Crystal & System & Theory & Remark & Result \\
\hline
monoclinic HfO2(001) after amination, with bridge-bonded NH2 at 3.8 nm⁻² and bridge-bonded OH at 3.8 nm⁻² & C atom (in C8H25N4Sn; bonded to 3 H and N; 1.7 Å above the adsorbate-free surface's top heavy atom; one of 6 alike) of reacted Sn(NMe2)4 (turned into C8H25N4Sn (with H from the slab, on Hf and N)), coverage 0.95 per nm² & r²SCAN+rVV10 & the surface is metastable, as it has a lower form; other products may be lower & d_min(C–H) 1.09 Å; maximum C–H bond length 1.10 Å; C-N bond distance 1.47 Å \\
SiO2(101) (α-cristobalite, 4.9 single silanols/nm²) & gain peak (mostly the Si-H stretch of SiH2 bonded to N and O) in the infrared difference spectrum (after less before, reacting groups only, field normal to the surface, 20 cm-1 line width) of the step O-SiMe3* + SiH2(NEt2)2 → O-SiH2(NEt2)* + SiMe3(NEt2) (earlier: SiMe3(NMe2) binds at O-H and loses NMe2 as HNMe2), 1.6 nm² cell & r²SCAN+rVV10 & such values missed their lab check in r2SCAN+rVV10; the product may have lower forms & band position (harmonic approximation) 2214 cm^-1 \\